Simulation summary

Compound, Symmetry, Case, Method, Net moment [μB per atom]
Co₃TaTi₂, P4/mmm, on the lattice of Ti2TaRu3, DFT (PBE), 0.4